Calculated properties

Compound; Symmetry; Theory; Remark; Result
Sr₂YBiO₆; C2/m, #12; GGA-PBEsol; -; "hole effective mass (harmonic mean over directions) 1.656 m_e; isotropic shear modulus μ (Hill approximation) 60.96 GPa; E_Hill 157.7 GPa; Poisson's ratio ν_H in the Hill approximation 0.293; longitudinal sound speed in the polycrystalline material 5.703 km s⁻¹"
Ba₂Sr₂CaO₅; Cm, #8; GGA-PBEsol; doubtful; hole effective mass (harmonic mean over directions) 0.990 m_e
BaSrW₂O₈; I-4, #82; LDA; doubtful; hole effective mass (harmonic mean over directions) 2.426 m_e
NaAlS₂; C2, #5; GGA-PBEsol; -; "hole effective mass (harmonic mean over directions) 1.927 m_e; isotropic shear modulus μ (Hill approximation) 5.11 GPa; E_Hill 13.64 GPa; Poisson's ratio ν_H in the Hill approximation 0.334; longitudinal sound speed in the polycrystalline material 3.748 km s⁻¹"
Co₃IrSb₄TeSe₃; R3, #146; vdW-DF; -; hole effective mass (harmonic mean over directions) 0.397 m_e
Mg₆S₅; C2/m, #12; N12; -; hole effective mass (harmonic mean over directions) 0.612 m_e
Mg₅OTe₄; I-4m2, #119; TASK; doubtful; hole effective mass (harmonic mean over directions) 0.774 m_e
BeInAlSe₃S; P1, #1; mBEEF; doubtful; hole effective mass (harmonic mean over directions) 0.641 m_e
stannite Cu₂ZnSiS₄; I-42m, #121; LDA; -; hole effective mass (harmonic mean over directions) 0.490 m_e
K₅LiO₂Po; P4/mmm, #123; r²SCAN; -; hole effective mass (harmonic mean over directions) 2.267 m_e
MgHfIrAl; F-43m, #216; LDA; -; "hole effective mass (harmonic mean over directions) 0.616 m_e; optical transition energy (median) 3.221 eV"
Zn₂Ge₂PAs₃; C2, #5; r2SCAN+D3(BJ); -; hole effective mass (harmonic mean over directions) 0.145 m_e
YAgS₂; P3m1, #156; r²SCAN; -; hole effective mass (harmonic mean over directions) 0.995 m_e
Tl₂MoO₂S₂; C2/c, #15; r²SCAN; -; hole effective mass (harmonic mean over directions) 1.025 m_e
ZnN6; C2; LDA; -; hole effective mass (harmonic mean over directions) 1.758 m_e
CsRbLi₂Se₂; P4mm, #99; GGA-PBEsol; -; "hole effective mass (harmonic mean over directions) 0.872 m_e; isotropic shear modulus μ (Hill approximation) 12.76 GPa; E_Hill 31.86 GPa; elastic tensor component C11 43.53 GPa; elastic tensor component C12 10.02 GPa"